HfS4V (Pc) by PBEsol → mean interatomic distance between hafnium and its 7 nearest neighbouring atoms 2.567 Å
monoclinic hafnium dioxide (P21/c) by PBE → mean interatomic distance between hafnium and its 7 nearest neighbouring atoms 2.153 Å